According to HSE06+D3, Zr2TiPtS8 (space group P2/m, #10) has a theoretical direct band gap of 1.439 eV.
According to HSE06+D3(BJ), C32H30O8S2 (space group P-1, #2) (pressure: 1.5 GPa) (remark: doubtful: the cell isn't fully relaxed) has a theoretical direct band gap of 1.251 eV and a hole effective mass (harmonic mean over directions) of 5.537 m_e.
At the SCAN0 level, Cu2CdO4 (space group I41/a, #88) (-1.5% equibiaxial strain in (001)) shows a theoretical direct band gap of 2.689 eV.
According to PBEsol+D3, In5GaAlN7 (space group R3m) (-0.5% uniaxial strain along [0001]) has a theoretical direct band gap of 0.648 eV.
According to AM05, SnGe3Si6 (space group R3m, #160) (remark: doubtful: the gap is so narrow that the bands may be crossed or inverted) has a theoretical direct band gap of 0.178 eV.
According to M06-SX, MgZn5Se2Te4 (space group P3m1, #156) (+2.25% strain applied along the [1-100] axis) has a theoretical direct band gap of 1.687 eV.
According to HSE, CuPN2 (space group I-42d, #122) (-2.4% strain applied along the [001] axis) has a theoretical direct band gap of 3.757 eV, an optical transition energy (median) of 10.17 eV, a strain energy Es of 3.611 meV per atom and a uniaxial stress (tension positive) of -4.785 GPa.
At the r2SCAN0 level, CaTi2O5 (space group P-1, #2) shows a theoretical direct band gap of 5.640 eV and an optical transition energy (median) of 9.600 eV.
At the GLLB-SC level, Cu2HgZrS2Te2 (space group C2, #5) (-2.25% strain applied along the [001] axis) shows a theoretical direct band gap of 1.059 eV.
At the HSE level, Ba3In2O6 (space group I4/mmm) (+1.5% uniaxial strain along [100], other dimensions held) shows a theoretical direct band gap of 2.730 eV.
At the HSE06+D3(BJ) level, C18H12N2S2 (space group C2, #5) shows a theoretical direct band gap of 3.839 eV and a hole effective mass (harmonic mean over directions) of 2.367 m_e.
According to M08-SO, In6AsSb5 (space group Pmm2, #25) (with the lattice vectors of Ga6AsSb5) has a theoretical direct band gap of 2.458 eV.
At the HSE level, Tl2SeCl4Br2 (space group I4/mmm, #139) shows a theoretical direct band gap of 3.213 eV and a hole effective mass (harmonic mean over directions) of 2.051 m_e.
When unstrained Ag2Se (orthorhombic, P212121) is measured, the band gap is 0.15 eV. At the HSE level, silver selenide (space group Cmcm, #63) (with the lattice vectors of Ag2S) (remark: doubtful: it relaxed to a cell whose proportions differ from the given one's by over 8%) shows a theoretical direct band gap of 1.612 eV, a Hill shear modulus of 6.51 GPa, a polycrystalline Young's modulus (Hill) of 18.27 GPa, a Poisson's ratio νH in the Hill approximation of 0.403, a polycrystalline P-wave velocity of 2.346 km/s and a transverse elastic wave velocity in the polycrystal of 0.946 km/s.
At the DD-RSH-CAM level, C3H6NSb (space group C2/c) shows a theoretical direct band gap of 5.841 eV.
At the PBEsol+SOC level, Ga3AlPAs3 (space group P3m1, #156) shows a theoretical direct band gap of 0.758 eV.
According to HSE, In3AsS3 (space group Cm, #8) has a theoretical direct band gap of 1.331 eV.
At the HSE level, Zr4N2O5 (space group I4cm, #108) shows a theoretical direct band gap of 3.776 eV and a hole effective mass (harmonic mean over directions) of 1.585 m_e.
According to r2SCAN+D3(BJ), C14H6Br2O2 (space group P-1, #2) (pressure: 6 GPa) has a theoretical direct band gap of 1.110 eV.
At the GLLB-SC level, OCl2 (space group I41/amd, #141) (pressure: 0.5 GPa) shows a theoretical direct band gap of 3.011 eV.
At the HSE level, KBa2O6I (space group R-3, #148) (+1.6% strain applied along the [11-20] axis) (remark: doubtful: the cells may differ in a second way, such as a distortion that only some of them made, so their differences needn't come from the stated change) shows a theoretical direct band gap of 5.135 eV, a strain energy Es of 0.184 meV per atom and a uniaxial stress (tension positive) of 0.834 GPa.
According to sX-LDA, Ba2Zn2PAsO (space group Cm) has a theoretical direct band gap of 1.276 eV.
At the M06-SX level, Bi4S2TeSeCl4 (space group Cm, #8) shows a theoretical direct band gap of 2.132 eV.
According to r2SCAN0, FeSi2C6P6 (space group P-31m, #162) has a theoretical direct band gap of 1.538 eV.
At the HISS level, C11H17NSe3 (space group P1, #1) shows a theoretical direct band gap of 4.136 eV.
At the HSE level, Sr2Bi2O2Se3 (space group C2/m, #12) (-1.5% equibiaxial strain in (001)) shows a theoretical direct band gap of 1.865 eV, a strain energy Es of 3.538 meV per atom and an average in-plane normal stress (+ tensile, − compressive) of -1.486 GPa.
According to HSE06+D3(BJ), Pb4H6Cl10Si4 (space group P-1, #2) (pressure: 4.5 GPa) has a theoretical direct band gap of 2.293 eV.
According to HSE, Na2SeS (space group P63mc, #186) (-0.8% equibiaxial strain in (10-10)) has a theoretical direct band gap of 1.879 eV, a hole effective mass (harmonic mean over directions) of 0.878 m_e, a strain energy Es of 0.755 meV per atom and an average in-plane normal stress (+ tensile, − compressive) of -0.370 GPa.
According to revTPSS, PbBiPO6 (space group P312, #149) (with the lattice vectors of BaBiPO6) has a theoretical direct band gap of 1.618 eV.
According to HSE, LaSiNbO6 (space group P-31c, #163) has a theoretical direct band gap of 4.801 eV, a hole effective mass (harmonic mean over directions) of 1.113 m_e, a Hill shear modulus of 67.07 GPa, a polycrystalline Young's modulus (Hill) of 177.6 GPa, a c11 of 320.8 GPa and a c12 of 152.2 GPa.
At the r2SCAN+D3(BJ)-ATM level, C12H4F4Cl2Se2 (space group P-1) shows a theoretical direct band gap of 1.886 eV.
At the HSE06+D3(BJ) level, C16H4Cl4N4 (space group P-1, #2) (+1% equibiaxial strain in (010)) shows a theoretical direct band gap of 2.275 eV.